| compound | system | theory | remark | binding energy (positive if bound) relative to 3 separate atoms of interstitial H 9.1 Å into the In0.5Ga0.5As (Fermi level at the VBM of In0.5Ga0.5As) [eV] | binding energy (positive if bound) relative to 3 separate atoms of interstitial H 9.1 Å into the In0.5Ga0.5As (Fermi level at mid-gap of In0.5Ga0.5As) [eV] | binding energy (positive if bound) relative to 3 separate atoms of interstitial H 9.1 Å into the In0.5Ga0.5As (Fermi level at the CBM of In0.5Ga0.5As) [eV] |
|---|---|---|---|---|---|---|
| Ga vacancy with added 3 H near the interface of Al2O3 on As-terminated In0.5Ga0.5As(001) | 5.4 Å into the In0.5Ga0.5As from its upper (001) interface with Al2O3, arsenic-terminated (interface 1) | HSE06 hybrid DFT | one site in one model; the defect moves or rebonds away from this site; not checked against measurements | 2.57 | 3.61 | 4.65 |